With r2SCAN, we obtain for LiLaTiO4 in P4/nmm a mean atoms-in-molecules (AIM) charge on Li of 0.90 e, a mean atoms-in-molecules (AIM) charge on La of 2.12 e, a mean atoms-in-molecules (AIM) charge on Ti of 2.30 e and a mean atoms-in-molecules (AIM) charge on O of -1.33 e. Calculations on trigonal KLiAl2I8 in P-3, no. 147 with r²SCAN+rVV10 yield a mean atoms-in-molecules (AIM) charge on K of 0.90 e, a mean atoms-in-molecules (AIM) charge on Li of 0.91 e, a mean atoms-in-molecules (AIM) charge on Al of 2.19 e and a mean atoms-in-molecules (AIM) charge on I of -0.77 e. With r2SCAN, we obtain for La2Rh6Sb in C2/m a mean atoms-in-molecules (AIM) charge on La of 1.49 e, a mean atoms-in-molecules (AIM) charge on Rh of -0.52 e and a mean atoms-in-molecules (AIM) charge on Sb of 0.12 e. With r2SCAN, we obtain for LiMg2Rh in Fm-3m a mean atoms-in-molecules (AIM) charge on Li of 0.83 e, a mean atoms-in-molecules (AIM) charge on Mg of 1.43 e and a mean atoms-in-molecules (AIM) charge on Rh of -3.69 e. Calculations on Sc5GaAl4 in P4/mmm with r2SCAN yield a mean atoms-in-molecules (AIM) charge on Sc of 1.30 e, a mean atoms-in-molecules (AIM) charge on Ga of -1.42 e and a mean atoms-in-molecules (AIM) charge on Al of -1.27 e. With r²SCAN+U, we obtain for Li2BiPuO6 in R-3 a mean atoms-in-molecules (AIM) charge on Li of 0.90 e, a mean atoms-in-molecules (AIM) charge on Bi of 2.10 e, a mean atoms-in-molecules (AIM) charge on Pu of 2.75 e and a mean atoms-in-molecules (AIM) charge on O of -1.11 e. With r²SCAN+rVV10, we obtain for monoclinic In2UI8 in C2/m, no. 12 a mean atoms-in-molecules (AIM) charge on In of 0.83 e, a mean atoms-in-molecules (AIM) charge on U of 1.98 e and a mean atoms-in-molecules (AIM) charge on I of -0.46 e. With r²SCAN+rVV10, we obtain for triclinic C9H14N3O10S3Sm in P-1, no. 2 a mean atoms-in-molecules (AIM) charge on N of -1.27 e, a mean atoms-in-molecules (AIM) charge on H of 0.41 e, a mean atoms-in-molecules (AIM) charge on Sm of 2.33 e, a mean atoms-in-molecules (AIM) charge on C of 0.87 e, a mean atoms-in-molecules (AIM) charge on O of -1.27 e and a mean atoms-in-molecules (AIM) charge on S of 0.21 e. Calculations on monoclinic ZnSbBO5 in C2/c, no. 15 with r2SCAN yield a mean atoms-in-molecules (AIM) charge on Zn of 1.40 e, a mean atoms-in-molecules (AIM) charge on Sb of 3.16 e, a mean atoms-in-molecules (AIM) charge on B of 2.44 e and a mean atoms-in-molecules (AIM) charge on O of -1.40 e. With r2SCAN, we obtain for Sr2Cu2Ga3 in C2/m a mean atoms-in-molecules (AIM) charge on Sr of 1.35 e, a mean atoms-in-molecules (AIM) charge on Cu of -0.58 e and a mean atoms-in-molecules (AIM) charge on Ga of -0.51 e. Calculations on CsCl-type sodium hydride with r2SCAN yield a mean atoms-in-molecules (AIM) charge on Na of 0.84 e and a mean atoms-in-molecules (AIM) charge on H of -0.84 e. Calculations on cubic Sr6CeO8 in Fm-3m, no. 225 with r2SCAN yield a mean atoms-in-molecules (AIM) charge on Sr of 1.56 e, a mean atoms-in-molecules (AIM) charge on Ce of 2.22 e and a mean atoms-in-molecules (AIM) charge on O of -1.45 e. With r2SCAN, we obtain for ScPtSi in P-6m2 a mean atoms-in-molecules (AIM) charge on Sc of 1.66 e, a mean atoms-in-molecules (AIM) charge on Pt of -1.76 e and a mean atoms-in-molecules (AIM) charge on Si of 0.10 e. Calculations on Mn2P4O13 in C2/c with r²SCAN+U+rVV10 yield a mean atoms-in-molecules (AIM) charge on Mn of 1.97 e, a mean atoms-in-molecules (AIM) charge on P of 3.90 e and a mean atoms-in-molecules (AIM) charge on O of -1.50 e. With r2SCAN, we obtain for tetragonal Ba2RhN2 in I4/mmm, no. 139 a mean atoms-in-molecules (AIM) charge on Ba of 1.37 e, a mean atoms-in-molecules (AIM) charge on Rh of 0.04 e and a mean atoms-in-molecules (AIM) charge on N of -1.39 e. Calculations on tetragonal SrPt2As2 in P4/nmm, no. 129 with r2SCAN yield a mean atoms-in-molecules (AIM) charge on Sr of 1.45 e, a mean atoms-in-molecules (AIM) charge on Pt of -0.69 e and a mean atoms-in-molecules (AIM) charge on As of -0.04 e. With r2SCAN, we obtain for Ca2RhPd3Sn4 in P-4m2 a mean atoms-in-molecules (AIM) charge on Ca of 1.45 e, a mean atoms-in-molecules (AIM) charge on Rh of -0.77 e, a mean atoms-in-molecules (AIM) charge on Pd of -0.94 e and a mean atoms-in-molecules (AIM) charge on Sn of 0.17 e. With r2SCAN, we obtain for Ni3Sb2Te2 in C2/m a mean atoms-in-molecules (AIM) charge on Ni of -0.08 e, a mean atoms-in-molecules (AIM) charge on Sb of 0.19 e and a mean atoms-in-molecules (AIM) charge on Te of -0.07 e. With r²SCAN+U, we obtain for monoclinic Ag3FeCl2F6 in C2/m, no. 12 a mean atoms-in-molecules (AIM) charge on Ag of 0.98 e, a mean atoms-in-molecules (AIM) charge on Fe of 2.13 e, a mean atoms-in-molecules (AIM) charge on Cl of -0.37 e and a mean atoms-in-molecules (AIM) charge on F of -0.72 e. With r2SCAN, we obtain for tetragonal Ta2Co2RuIrZn2 in P-4m2, no. 115 a mean atoms-in-molecules (AIM) charge on Ta of 1.35 e, a mean atoms-in-molecules (AIM) charge on Co of -0.28 e, a mean atoms-in-molecules (AIM) charge on Ru of -1.07 e, a mean atoms-in-molecules (AIM) charge on Ir of -1.55 e and a mean atoms-in-molecules (AIM) charge on Zn of 0.25 e. With r²SCAN+U, we obtain for tetragonal Ca2Mn2Si3O12 in I41/acd, no. 142 a mean atoms-in-molecules (AIM) charge on Ca of 1.61 e, a mean atoms-in-molecules (AIM) charge on Mn of 2.10 e, a mean atoms-in-molecules (AIM) charge on Si of 3.30 e and a mean atoms-in-molecules (AIM) charge on O of -1.45 e. Calculations on tetragonal Sc3Pd2Zn in P4/mmm, no. 123 with r2SCAN yield a mean atoms-in-molecules (AIM) charge on Sc of 1.55 e, a mean atoms-in-molecules (AIM) charge on Pd of -1.68 e and a mean atoms-in-molecules (AIM) charge on Zn of -1.30 e. With r2SCAN, we obtain for monoclinic Sc3O2S2 in C2/m, no. 12 a mean atoms-in-molecules (AIM) charge on Sc of 1.89 e, a mean atoms-in-molecules (AIM) charge on O of -1.40 e and a mean atoms-in-molecules (AIM) charge on S of -1.42 e. Calculations on cubic RhPdCuGa in F-43m, no. 216 with r2SCAN yield a mean atoms-in-molecules (AIM) charge on Rh of -0.46 e, a mean atoms-in-molecules (AIM) charge on Pd of -0.41 e, a mean atoms-in-molecules (AIM) charge on Cu of 0.23 e and a mean atoms-in-molecules (AIM) charge on Ga of 0.65 e. Calculations on hexagonal Ba2Pt3Zn6 in P-62m, no. 189 with r2SCAN yield a mean atoms-in-molecules (AIM) charge on Ba of 1.28 e, a mean atoms-in-molecules (AIM) charge on Pt of -1.23 e and a mean atoms-in-molecules (AIM) charge on Zn of 0.19 e. Calculations on triclinic AuIBr in P-1, no. 2 with r²SCAN+rVV10 yield a mean atoms-in-molecules (AIM) charge on Au of 0.26 e, a mean atoms-in-molecules (AIM) charge on I of 0.04 e and a mean atoms-in-molecules (AIM) charge on Br of -0.30 e. Calculations on triclinic Ca2(Se2O5)(SeO3) in P-1, no. 2 with r2SCAN yield a mean atoms-in-molecules (AIM) charge on Ca of 1.66 e, a mean atoms-in-molecules (AIM) charge on Se of 2.05 e and a mean atoms-in-molecules (AIM) charge on O of -1.18 e. Calculations on tetragonal GdIrSi3 in I4mm, no. 107 with r2SCAN yield a mean atoms-in-molecules (AIM) charge on Gd of 1.64 e, a mean atoms-in-molecules (AIM) charge on Ir of -2.60 e and a mean atoms-in-molecules (AIM) charge on Si of 0.32 e. Calculations on trigonal CsPm(SeO4)2 in P-3, no. 147 with r2SCAN yield a mean atoms-in-molecules (AIM) charge on Cs of 0.92 e, a mean atoms-in-molecules (AIM) charge on Pm of 2.37 e, a mean atoms-in-molecules (AIM) charge on Se of 3.02 e and a mean atoms-in-molecules (AIM) charge on O of -1.17 e. With r2SCAN, we obtain for Ni5PtZn2 in Cmmm a mean atoms-in-molecules (AIM) charge on Ni of -0.01 e, a mean atoms-in-molecules (AIM) charge on Pt of -0.81 e and a mean atoms-in-molecules (AIM) charge on Zn of 0.42 e. With r2SCAN, we obtain for tetragonal Zr6AuBi in I4/mmm, no. 139 a mean atoms-in-molecules (AIM) charge on Zr of 0.51 e, a mean atoms-in-molecules (AIM) charge on Au of -1.74 e and a mean atoms-in-molecules (AIM) charge on Bi of -1.32 e. With r2SCAN, we obtain for tetragonal Y2Au4Zn3In in P-4m2, no. 115 a mean atoms-in-molecules (AIM) charge on Y of 1.83 e, a mean atoms-in-molecules (AIM) charge on Au of -1.13 e, a mean atoms-in-molecules (AIM) charge on Zn of 0.17 e and a mean atoms-in-molecules (AIM) charge on In of 0.38 e.